According to r2SCAN + SOC, conduction electrons in GaCaSrGeN in P21/m (remark: The undoped crystal's own electrons and holes change the coefficient by 10 μV/K or more up to 10¹⁸ per cm³ at 300 K, up to 10²⁰ at 600 K and up to 10²⁰ at 900 K, and the second set's often at heavier doping and lower temperature too. Those values, of which some even have their sign reversed, hang on the gap, and on giving electrons and holes the same relaxation time. r2SCAN usually makes a gap too narrow. HSE06 gives these bands a gap of 0.49 eV) has a Seebeck coefficient at 900 K (doping 1e+18 per cm³) of 102 μV/K, a Seebeck coefficient at 900 K (doping 1e+19 per cm³) of 78 μV/K, a Seebeck coefficient at 900 K (doping 1e+20 per cm³) of -136 μV/K and a Seebeck coefficient at 900 K (doping 1e+21 per cm³) of -111 μV/K.
At the r2SCAN + SOC level, hole carriers in ordered Mg0.5Zn0.5Se0.5S0.5 in P3m1 shows a Seebeck coefficient at 900 K (doping 1e+18 per cm³) of 719 μV/K, a Seebeck coefficient at 900 K (doping 1e+19 per cm³) of 521 μV/K, a Seebeck coefficient at 900 K (doping 1e+20 per cm³) of 328 μV/K and a Seebeck coefficient at 900 K (doping 1e+21 per cm³) of 162 μV/K.
According to HSE06 + SOC, conduction electrons in ordered Ga0.2Al0.8Sb in Imm2 has a Seebeck coefficient at 900 K (doping 1e+18 per cm³) of -668 μV/K, a Seebeck coefficient at 900 K (doping 1e+19 per cm³) of -471 μV/K, a Seebeck coefficient at 900 K (doping 1e+20 per cm³) of -280 μV/K and a Seebeck coefficient at 900 K (doping 1e+21 per cm³) of -119 μV/K.
At the r2SCAN + SOC level, hole carriers in AlWB MAB phase (remark: The undoped crystal's own electrons and holes change the coefficient by 10 μV/K or more up to 10²¹ per cm³ at 300 K, up to 10²¹ at 600 K and up to 10²¹ at 900 K, and the second set's often at heavier doping and lower temperature too. Those values, of which some even have their sign reversed, hang on the overlap, and on giving electrons and holes the same relaxation time. r2SCAN can close a real gap. HSE06 gives these bands no gap) shows a Seebeck coefficient at 900 K (doping 1e+18 per cm³) of -20 μV/K, a Seebeck coefficient at 900 K (doping 1e+19 per cm³) of -20 μV/K, a Seebeck coefficient at 900 K (doping 1e+20 per cm³) of -20 μV/K and a Seebeck coefficient at 900 K (doping 1e+21 per cm³) of -7 μV/K.